Computed values

At the DFT (PBE) level, CsNaF2 (space group R-3m) (+0.5% isotropic strain within the (0001) plane) shows an energy relative to the unstrained cell of 0.025 meV/atom and a mean in-plane stress, positive in tension of 0.257 GPa. According to DFT (PBE), Ga4Al2P3Sb3 (space group P-4m2) (-1.2% [110] uniaxial strain) has an energy relative to the unstrained cell of 0.821 meV/atom and a uniaxial stress, positive in tension of -0.812 GPa. At the WC level, InGaPAs (space group P3m1) (sheared by +3.6% between the [1-100] and [11-20] axes) shows an energy relative to the unstrained cell of 3.141 meV/atom and a shear stress of 1.184 GPa. At the PET-OMAD-S (machine-learned potential) level, In3AlN4 (space group Pm) (+2% strain along the [100] axis, no transverse cell relaxation) shows an energy relative to the unstrained cell of 4.613 meV/atom and a uniaxial stress, positive in tension of 5.130 GPa. At the DFT-LDA level, h-BN (space group P6_3/mmc) (-3% isotropic strain within the (0001) plane) shows an energy relative to the unstrained cell of 61.28 meV/atom and a mean in-plane stress, positive in tension of -40.94 GPa. According to DFT (PBEsol), MgZnSe2 (space group R-3m) (-1% [0001] uniaxial strain) has an energy relative to the unstrained cell of 0.605 meV/atom and a uniaxial stress, positive in tension of -0.991 GPa. According to DFT (PBE), SnGe2Te3 (space group P-3m1) (-2% biaxial strain in the (0001) plane) has an energy relative to the unstrained cell of 6.198 meV/atom and a mean in-plane stress, positive in tension of -1.487 GPa. According to r2SCAN+D3(BJ), Hf2TiS3Se3 (space group Cm) (+1.5% isotropic strain within the (001) plane) has an energy relative to the unstrained cell of 4.770 meV/atom and a mean in-plane stress, positive in tension of 2.326 GPa. According to PET-MAD-S 1.6+D3(BJ) (machine-learned potential), H3TeCCl3 (space group P2_1/c) (+1% [010] uniaxial strain) has an energy relative to the unstrained cell of 0.057 meV/atom and a uniaxial stress, positive in tension of 0.075 GPa. At the DFT (PBE) level, Na4SnO4 (space group P-1) (-1% uniaxial strain along [001]) shows an energy relative to the unstrained cell of 0.300 meV/atom and a uniaxial stress, positive in tension of -0.527 GPa. At the PET-OMAD-S (machine-learned potential) level, InGa2As3 (space group Cm) (sheared by +4.5% between the [100] and [010] axes) shows an energy relative to the unstrained cell of 4.281 meV/atom and a shear stress of 1.246 GPa. According to vdW-DF-cx, AlCu (space group P4/mmm) (+2.25% isotropic strain within the (001) plane) (remark: doubtful) has an energy relative to the unstrained cell of 6.068 meV/atom. At the PW91 level, a 2D sheet of GaSe (uniaxial strain of -1% parallel to the shortest primitive vector) shows an energy relative to the unstrained cell of 0.771 meV/atom and a uniaxial stress, positive in tension of -0.687 N/m. According to GFN1-xTB (tight binding), a 2D sheet of WS2 (both in-plane lattice constants changed by +0.75%) has an energy relative to the unstrained cell of 1.439 meV/atom and a mean in-plane stress, positive in tension of 1.021 N/m. According to SevenNet-l3i5+D3(BJ) (machine-learned potential), orthorhombic SrZrO3 (space group Pnma) (+2.25% isotropic strain within the (001) plane) has an energy relative to the unstrained cell of 11.13 meV/atom and a mean in-plane stress, positive in tension of 5.544 GPa. According to SevenNet-l3i5 (machine-learned potential), MgZnAl4O8 (space group Cm) (-1.5% biaxial strain in the (001) plane) has an energy relative to the unstrained cell of 3.537 meV/atom and a mean in-plane stress, positive in tension of -3.778 GPa. According to CHGNet 0.3.0 (machine-learned potential), Rb2GeSe3 (space group C2/m) (-2.4% [001] uniaxial strain) has an energy relative to the unstrained cell of 0.491 meV/atom and a uniaxial stress, positive in tension of -0.190 GPa. According to MACE-MPA-0+D3(BJ) (machine-learned potential), InAlO3 (space group R3c) (+0.5% isotropic strain within the (11-20) plane) has an energy relative to the unstrained cell of 0.478 meV/atom and a mean in-plane stress, positive in tension of 1.473 GPa. At the DFT (PBE) level, a 2D sheet of ZrTiS2Se2 (uniaxial strain of +0.5% parallel to the shortest primitive vector) shows an energy relative to the unstrained cell of 0.125 meV/atom and a uniaxial stress, positive in tension of 0.309 N/m. At the PET-OMAD-S (machine-learned potential) level, Ti2SiGe (space group Pmmm) (-1.5% isotropic strain within the (001) plane) shows an energy relative to the unstrained cell of 5.075 meV/atom and a mean in-plane stress, positive in tension of -3.486 GPa. According to PET-MAD-S 1.6 (machine-learned potential), Li2CuN (space group P3m1) (+4.5% uniaxial strain along [11-20], other dimensions held) has an energy relative to the unstrained cell of 7.596 meV/atom and a uniaxial stress, positive in tension of 4.728 GPa. At the PET-MAD-S 1.6 (machine-learned potential) level, Na3V6N11 (space group P4bm) (+2.4% biaxial strain in the (100) plane) shows an energy relative to the unstrained cell of 4.757 meV/atom and a mean in-plane stress, positive in tension of 2.269 GPa. According to DFT (PBEsol), Rb3CuO2 (space group P2_1/c) (sheared by +2.25% between the [100] and [010] axes) has an energy relative to the unstrained cell of 0.404 meV/atom and a shear stress of 0.243 GPa. At the PET-OMat-S (machine-learned potential) level, Hf2Ti2CrC5 (space group R-3m) (under biaxial strain of +2% in the (0001) plane, other dimensions fixed) shows an energy relative to the unstrained cell of 14.90 meV/atom and a mean in-plane stress, positive in tension of 10.72 GPa. According to DFT (PBE), cubic perovskite NaTaO3 (sheared by +1.5% between the [110] and [001] axes) has an energy relative to the unstrained cell of 0.708 meV/atom and a shear stress of 1.186 GPa. According to PET-OMAD-S (machine-learned potential), InGa6Sb7 (space group R3m) (+1% [11-20] uniaxial strain) has an energy relative to the unstrained cell of 0.565 meV/atom and a uniaxial stress, positive in tension of 0.630 GPa. According to PET-MAD-S 1.6 (machine-learned potential), Sr2Pd4As2SbP (space group P4mm) (+1.6% isotropic strain within the (100) plane) has an energy relative to the unstrained cell of 4.796 meV/atom and a mean in-plane stress, positive in tension of 2.293 GPa. According to Stillinger-Weber (force field), Zn2Cd4SeTe5 (space group Pmm2) (+1.6% biaxial strain in the (010) plane) has an energy relative to the unstrained cell of 4.221 meV/atom and a mean in-plane stress, positive in tension of 1.345 GPa. At the DFT (PBEsol) level, TaVCo4 (space group F-43m) (-3.6% strain along the [001] axis, no transverse cell relaxation) (remark: doubtful) shows an energy relative to the unstrained cell of 20.52 meV/atom. According to CHGNet 0.3.0 (machine-learned potential), CoNiO2 (space group P2/m) (under biaxial strain of -3% in the (010) plane, other dimensions fixed) (remark: doubtful) has an energy relative to the unstrained cell of 15.62 meV/atom and a mean in-plane stress, positive in tension of -9.550 GPa. At the DFT (PBEsol) level, In2AlN3 (space group P3m1) (+1% isotropic strain within the (10-10) plane) shows an energy relative to the unstrained cell of 2.189 meV/atom and a mean in-plane stress, positive in tension of 2.648 GPa. According to DFT (PBEsol), MgZnGe2O6 (space group R3) (+1.6% uniaxial strain along [0001], other dimensions held) has an energy relative to the unstrained cell of 1.887 meV/atom and a uniaxial stress, positive in tension of 4.183 GPa.